According to harmonic transition-state theory on RPBE//rev-vdW-DF2, the reaction Zr(N(CH3)2)* → Zr* + N(CH3)2* on Si-terminated ZrSi2(021) (axes c < a < b) (remark: the barrier may be too low, as DFT didn't follow the whole path) has a decadic logarithm of the forward rate coefficient in s⁻¹ at 200 °C of -7.0, a decadic logarithm of the forward rate coefficient in s⁻¹ at 300 °C of -3.8, a decadic logarithm of the forward rate coefficient in s⁻¹ at 400 °C of -1.5 and a base-10 logarithm of the per-site reverse rate constant in s⁻¹ at 300 °C and unit coverages of 3.4.
According to ωB97M-V/SMD//B3LYP-D4 with no outer waters, the aqueous [HfF3(OH)(H2O)2] complex (octahedral, singlet) has an IAO charge on Hf of 1.84 e, an average IAO charge per F ligand of -0.59 e, an average net charge per water ligand from IAO population analysis of 0.19 e, a hydroxide ligand IAO charge of -0.47 e and a highest IAO charge on any H atom of 0.445 e.
At the LAK on r2SCAN geometries level, a Zn atom (bonded to 3 O and 1 H; to 4 O without the defect; 1.75 Å from the defect) at interstitial H (charge -1; as H on metal; nearest metals Zn at 1.7 Å, Zn at 1.8 Å, In at 2.4 Å, In at 3.2 Å and Ga at 3.2 Å) in a-In–Ga–Zn–O with cation ratio In:Ga:Zn = 4:2:3 (remark: such values missed their lab check; a learned potential made the glass; usually not the lowest form at this charge; includes a lasting rearrangement of the glass) shows a nuclear quadrupole coupling constant C_Q of ⁶⁷Zn of 17.7 MHz.
According to LAK + Landauer transport, N at the Σ9 (114)[1-10] symmetric tilt grain boundary in bcc Mo (interstitial, 1.19 solute atoms per nm²) (remark: the same calculation in r2SCAN missed its lab check on pure metals' clean boundaries) has an additional specific resistance due to the solute of -0.004 fΩ m², an ASR (area-specific resistance) of 0.953 fΩ m², a mean reflection coefficient for electrons of 53.0 % and a ballistic Landauer conductance per unit area of 0.5567 ×10¹⁵ S/m².